Crystal & System & Method & Remark & Result \\
\hline
a rearranged form of bare β-Si3N4(0001), after replacing 0.7 N per nm² by 3 F each & 1.50 nm² cell & r2SCAN+rVV10 & a rebuilt layer, which a real surface needn't reach & mean Bader charge before the modification (surface Si bonded to 1 F of the added atoms) 3.07 e; mean Bader charge after the modification (surface Si bonded to 1 F of the added atoms) 3.25 e; mean length of the intact back bonds to N before the modification (surface Si bonded to 1 F of the added atoms) 1.767 Å; mean length of the intact back bonds to N after the modification (surface Si bonded to 1 F of the added atoms) 1.730 Å \\
initially bare wurtzite ZnO(10-10), after replacing 6.0 O per nm² by 2 Br each & 1.34 nm² cell & r2SCAN+rVV10 & - & mean Bader charge before the modification (lifted surface Zn bonded to 3 Br of the added atoms) 1.24 e; mean Bader charge after the modification (lifted surface Zn bonded to 3 Br of the added atoms) 1.11 e \\
initially bare Al(110), after adsorbing 13.3 Br per nm² & 0.90 nm² cell & r2SCAN+rVV10 & a rebuilt layer, which a real surface needn't reach & mean Bader charge before the modification (surface Al bonded to 1 Br of the added atoms) -0.07 e; mean Bader charge after the modification (surface Al bonded to 1 Br of the added atoms) 0.33 e; mean length of the intact back bonds to Al before the modification (surface Al bonded to 1 Br of the added atoms) 2.785 Å; mean length of the intact back bonds to Al after the modification (surface Al bonded to 1 Br of the added atoms) 2.765 Å \\
hydroxylated m-HfO2(-111) with singly coordinated and bridging OH at 2.3 and 2.3 per nm² respectively, after HF adsorption of 4.6 per nm² & lateral cell area of 1.31 nm² & r2SCAN+rVV10 & a rebuilt layer, which a real surface needn't reach & mean Bader charge before the modification (surface Hf bonded to 1 F of the added atoms) 2.72 e; mean Bader charge after the modification (surface Hf bonded to 1 F of the added atoms) 2.74 e; mean length of the intact back bonds to O before the modification (surface Hf bonded to 1 F of the added atoms) 2.147 Å; mean length of the intact back bonds to O after the modification (surface Hf bonded to 1 F of the added atoms) 2.138 Å \\
initially clean amorphous InGaZnO4 with 6.0 O atoms per nm² each replaced by 2 Br & lateral cell area of 1.16 nm² & r2SCAN+rVV10 & a rebuilt layer, which a real surface needn't reach; one patch of a glass that a learned potential made & mean Bader charge before the modification (lifted surface Ga bonded to 2 Br of the added atoms) 1.89 e; mean Bader charge after the modification (lifted surface Ga bonded to 2 Br of the added atoms) 1.71 e; mean length of the intact back bonds to O before the modification (lifted surface Ga bonded to 2 Br of the added atoms) 1.775 Å; mean length of the intact back bonds to O after the modification (lifted surface Ga bonded to 2 Br of the added atoms) 1.827 Å \\
RuAl(110) slab, initially bare, with O surface coverage of 4.0 atoms per square nanometre & lateral cell area of 1.00 nm² & r2SCAN+rVV10 & r2SCAN+rVV10's magnetism here may be an artefact; this coverage is unstable against its neighbours, or a lower structure was missed & mean Bader charge before the modification (surface Ru bonded to 1 O of the added atoms) -1.83 e; mean Bader charge after the modification (surface Ru bonded to 1 O of the added atoms) -1.44 e; mean length of the intact back bonds to Al before the modification (surface Ru bonded to 1 O of the added atoms) 2.577 Å; mean length of the intact back bonds to Al after the modification (surface Ru bonded to 1 O of the added atoms) 2.585 Å \\
AlN(0001) surface with 3/4 ML NH2 and 1/4 ML NH3 atop Al, after substitution of Br for 6.0 NH2 per nm² & lateral cell area of 1.00 nm² & r2SCAN+rVV10 & a rebuilt layer, which a real surface needn't reach; the polar slab has an unscreened field & mean Bader charge before the modification (surface Al bonded to 1 Br of the added atoms) 2.50 e; mean Bader charge after the modification (surface Al bonded to 1 Br of the added atoms) 2.47 e; mean length of the intact back bonds to N before the modification (surface Al bonded to 1 Br of the added atoms) 1.897 Å; mean length of the intact back bonds to N after the modification (surface Al bonded to 1 Br of the added atoms) 1.867 Å \\
GaAs(110) slab, initially bare, with Cl surface coverage of 5.9 atoms per square nanometre & lateral cell area of 1.35 nm² & r2SCAN+rVV10 & a rebuilt layer, which a real surface needn't reach & mean Bader charge before the modification (lifted surface Ga bonded to 2 Cl of the added atoms) 0.68 e; mean Bader charge after the modification (lifted surface Ga bonded to 2 Cl of the added atoms) 1.11 e; mean length of the intact back bonds to As before the modification (lifted surface Ga bonded to 2 Cl of the added atoms) 2.417 Å; mean length of the intact back bonds to As after the modification (lifted surface Ga bonded to 2 Cl of the added atoms) 2.507 Å \\
Cl/Cu(110) with 11.2 Cl atoms nm⁻² adsorbed on the originally clean surface & lateral cell area of 0.72 nm² & r2SCAN+rVV10 & a rebuilt layer, which a real surface needn't reach & mean Bader charge before the modification (lifted surface Cu bonded to 3 Cl of the added atoms) 0.00 e; mean Bader charge after the modification (lifted surface Cu bonded to 3 Cl of the added atoms) 0.62 e; mean length of the intact back bonds to Cu before the modification (lifted surface Cu bonded to 3 Cl of the added atoms) 2.518 Å; mean length of the intact back bonds to Cu after the modification (lifted surface Cu bonded to 3 Cl of the added atoms) 2.615 Å \\
initially bare Si0.5Ge0.5(100), with buckled dimers (p(2×2)), after adsorbing 4.9 HF per nm² & 1.23 nm² cell & r2SCAN+rVV10 & a rebuilt layer, which a real surface needn't reach; one random arrangement of the alloy & mean Bader charge before the modification (surface Ge bonded to 1 H of the added atoms) -0.01 e; mean Bader charge after the modification (surface Ge bonded to 1 H of the added atoms) 0.21 e; mean length of the intact back bonds to Ge, Si before the modification (surface Ge bonded to 1 H of the added atoms) 2.481 Å; mean length of the intact back bonds to Ge, Si after the modification (surface Ge bonded to 1 H of the added atoms) 2.434 Å \\
Br/Au(100) with 11.9 Br atoms nm⁻² adsorbed on the originally clean surface & lateral cell area of 1.34 nm² & r2SCAN+rVV10 & a rebuilt layer, which a real surface needn't reach & mean Bader charge before the modification (lifted surface Au bonded to 2 Br of the added atoms) -0.04 e; mean Bader charge after the modification (lifted surface Au bonded to 2 Br of the added atoms) 0.25 e; mean length of the intact back bonds to Au before the modification (lifted surface Au bonded to 2 Br of the added atoms) 2.901 Å; mean length of the intact back bonds to Au after the modification (lifted surface Au bonded to 2 Br of the added atoms) 2.948 Å \\
reconstructed fluorinated β-Ga2O3(010) with terminal and bridging F after adsorption of 2.9 HF/nm² & lateral cell area of 1.37 nm² & r2SCAN+rVV10 & a rebuilt layer, which a real surface needn't reach & mean Bader charge before the modification (surface Ga bonded to 1 F of the added atoms) 2.06 e; mean Bader charge after the modification (surface Ga bonded to 1 F of the added atoms) 2.10 e; mean length of the intact back bonds to F, O before the modification (surface Ga bonded to 1 F of the added atoms) 1.971 Å; mean length of the intact back bonds to F, O after the modification (surface Ga bonded to 1 F of the added atoms) 1.970 Å \\
H-saturated Si(111) (one H bonded to each top Si atom) after 5.2 HCl per nm² have been adsorbed & lateral cell area of 1.15 nm² & r2SCAN+rVV10 & a rebuilt layer, which a real surface needn't reach & mean Bader charge before the modification (surface Si bonded to 1 H of the added atoms) 0.22 e; mean Bader charge after the modification (surface Si bonded to 1 H of the added atoms) 0.92 e; mean length of the intact back bonds to Si before the modification (surface Si bonded to 1 H of the added atoms) 2.352 Å; mean length of the intact back bonds to Si after the modification (surface Si bonded to 1 H of the added atoms) 2.344 Å \\
hydroxylated α-quartz SiO2(0001) (9.7 geminal silanols/nm²) after adsorption of 4.2 HCl/nm² & lateral cell area of 1.44 nm² & r2SCAN+rVV10 & - & mean Bader charge before the modification (lifted surface O bonded to 2 H of the added atoms) -1.47 e; mean Bader charge after the modification (lifted surface O bonded to 2 H of the added atoms) -1.21 e \\
NiAl(110) slab, initially bare, with S surface coverage of 1.1 atoms per square nanometre & lateral cell area of 0.92 nm² & r2SCAN+rVV10 & - & mean Bader charge before the modification (surface Ni bonded to 1 S of the added atoms) -1.81 e; mean Bader charge after the modification (surface Ni bonded to 1 S of the added atoms) -1.40 e; mean length of the intact back bonds to Al before the modification (surface Ni bonded to 1 S of the added atoms) 2.448 Å; mean length of the intact back bonds to Al after the modification (surface Ni bonded to 1 S of the added atoms) 2.483 Å \\
a rearranged form of fluorinated monoclinic ZrO2(-111), with F, after adsorbing 6.0 HF per nm² & 1.33 nm² cell & r2SCAN+rVV10 & a rebuilt layer, which a real surface needn't reach & mean Bader charge before the modification (surface O bonded to 1 H of the added atoms) -1.30 e; mean Bader charge after the modification (surface O bonded to 1 H of the added atoms) -1.28 e; mean length of the intact back bonds to Zr before the modification (surface O bonded to 1 H of the added atoms) 2.087 Å; mean length of the intact back bonds to Zr after the modification (surface O bonded to 1 H of the added atoms) 2.180 Å \\
Br-substituted hydroxylated α-Al2O3(0001), initially 15.3 bridging OH per nm², with 10.2 per nm² of them replaced by Br & lateral cell area of 1.37 nm² & r2SCAN+rVV10 & a rebuilt layer, which a real surface needn't reach & mean Bader charge before the modification (lifted surface Al bonded to 4 Br of the added atoms) 2.60 e; mean Bader charge after the modification (lifted surface Al bonded to 4 Br of the added atoms) 2.37 e \\
initially bare TiN(100), after adsorbing 11.2 Br per nm² & 0.71 nm² cell & r2SCAN+rVV10 & a rebuilt layer, which a real surface needn't reach & mean Bader charge before the modification (surface Ti bonded to 1 Br of the added atoms) 1.84 e; mean Bader charge after the modification (surface Ti bonded to 1 Br of the added atoms) 1.99 e; mean length of the intact back bonds to N before the modification (surface Ti bonded to 1 Br of the added atoms) 2.092 Å; mean length of the intact back bonds to N after the modification (surface Ti bonded to 1 Br of the added atoms) 2.143 Å \\
rearranged form of bare C54-TiSi2(001), after adsorbing 7.7 H per nm² & lateral cell area of 1.57 nm² & r2SCAN+rVV10 & a rebuilt layer, which a real surface needn't reach & mean Bader charge before the modification (surface Ti bonded to 1 H of the added atoms) 1.27 e; mean Bader charge after the modification (surface Ti bonded to 1 H of the added atoms) 1.29 e; mean length of the intact back bonds to Si before the modification (surface Ti bonded to 1 H of the added atoms) 2.618 Å; mean length of the intact back bonds to Si after the modification (surface Ti bonded to 1 H of the added atoms) 2.698 Å \\
HF/TiO2(110) (rutile, 3.5 molecules nm⁻² adsorbed on the clean surface) & lateral cell area of 1.15 nm² & r2SCAN+rVV10 & a rebuilt layer, which a real surface needn't reach; sensitive to the slab's thickness & mean Bader charge before the modification (surface Ti bonded to 1 F of the added atoms) 2.33 e; mean Bader charge after the modification (surface Ti bonded to 1 F of the added atoms) 2.38 e; mean length of the intact back bonds to O before the modification (surface Ti bonded to 1 F of the added atoms) 1.978 Å; mean length of the intact back bonds to O after the modification (surface Ti bonded to 1 F of the added atoms) 1.964 Å \\
pristine bixbyite-type In2O3(111) after adsorption of 13.5 H/nm² & lateral cell area of 1.78 nm² & r2SCAN+rVV10 & a rebuilt layer, which a real surface needn't reach; electrons probably enter the slab's conduction band, so it's sensitive to the cell and method & mean Bader charge before the modification (surface O bonded to 1 H of the added atoms) -1.26 e; mean Bader charge after the modification (surface O bonded to 1 H of the added atoms) -1.27 e; mean length of the intact back bonds to In before the modification (surface O bonded to 1 H of the added atoms) 2.174 Å; mean length of the intact back bonds to In after the modification (surface O bonded to 1 H of the added atoms) 2.258 Å \\
4H-SiC(0001), with one H on each top Si atom, after adsorbing 24.4 O per nm² & 0.98 nm² cell & r2SCAN+rVV10 & a rebuilt layer, which a real surface needn't reach; on the hexagonally stacked one of this polytype's two terraces & mean Bader charge before the modification (lifted surface Si bonded to 3 O of the added atoms) 2.87 e; mean Bader charge after the modification (lifted surface Si bonded to 3 O of the added atoms) 3.25 e \\
restructured hydroxylated hexagonal La2O3(0001) carrying OH, following ligand exchange of 7.5 OH nm⁻² for Cl & lateral cell area of 1.20 nm² & r2SCAN+rVV10 & a rebuilt layer, which a real surface needn't reach & mean Bader charge before the modification (surface La bonded to 3 Cl of the added atoms) 2.15 e; mean Bader charge after the modification (surface La bonded to 3 Cl of the added atoms) 2.09 e; mean length of the intact back bonds to O before the modification (surface La bonded to 3 Cl of the added atoms) 2.481 Å; mean length of the intact back bonds to O after the modification (surface La bonded to 3 Cl of the added atoms) 2.522 Å \\
InP(110) slab, initially bare, with Cl surface coverage of 12.2 atoms per square nanometre & lateral cell area of 1.47 nm² & r2SCAN+rVV10 & a rebuilt layer, which a real surface needn't reach & mean Bader charge before the modification (lifted surface P bonded to 1 Cl of the added atoms) -0.82 e; mean Bader charge after the modification (lifted surface P bonded to 1 Cl of the added atoms) 0.59 e \\
MgO(100), initially unterminated, after 5.7 O/nm² were exchanged for 2 Cl each & lateral cell area of 1.41 nm² & r2SCAN+rVV10 & a rebuilt layer, which a real surface needn't reach & mean Bader charge before the modification (surface Mg bonded to 1 Cl of the added atoms) 1.74 e; mean Bader charge after the modification (surface Mg bonded to 1 Cl of the added atoms) 1.74 e; mean length of the intact back bonds to O before the modification (surface Mg bonded to 1 Cl of the added atoms) 2.101 Å; mean length of the intact back bonds to O after the modification (surface Mg bonded to 1 Cl of the added atoms) 2.081 Å \\
partially I-substituted Ge(111):H (one H per top Ge atom, 7.2 H nm⁻² exchanged for I) & lateral cell area of 1.25 nm² & r2SCAN+rVV10 & - & mean Bader charge before the modification (surface Ge bonded to 1 I of the added atoms) 0.31 e; mean Bader charge after the modification (surface Ge bonded to 1 I of the added atoms) 0.28 e; mean length of the intact back bonds to Ge before the modification (surface Ge bonded to 1 I of the added atoms) 2.438 Å; mean length of the intact back bonds to Ge after the modification (surface Ge bonded to 1 I of the added atoms) 2.440 Å \\
Y2O3(111) (bixbyite phase, hydroxylated, 3.1 μ-OH/nm²) + 1.0 adsorbed HF/nm² & lateral cell area of 1.94 nm² & r2SCAN+rVV10 & - & mean Bader charge before the modification (surface O bonded to 1 H of the added atoms) -1.46 e; mean Bader charge after the modification (surface O bonded to 1 H of the added atoms) -1.35 e; mean length of the intact back bonds to Y before the modification (surface O bonded to 1 H of the added atoms) 2.214 Å; mean length of the intact back bonds to Y after the modification (surface O bonded to 1 H of the added atoms) 2.483 Å \\
initially bare cubic TaN(100), after replacing 7.8 N per nm² by 3 F each & lateral cell area of 0.77 nm² & r2SCAN+rVV10 & a rebuilt layer, which a real surface needn't reach; r2SCAN+rVV10's magnetism here may be an artefact; the slab may be too thin; the starting surface has a lower form & mean Bader charge before the modification (lifted surface Ta bonded to 2 F of the added atoms) 1.65 e; mean Bader charge after the modification (lifted surface Ta bonded to 2 F of the added atoms) 1.59 e; mean length of the intact back bonds to N before the modification (lifted surface Ta bonded to 2 F of the added atoms) 2.253 Å; mean length of the intact back bonds to N after the modification (lifted surface Ta bonded to 2 F of the added atoms) 2.184 Å \\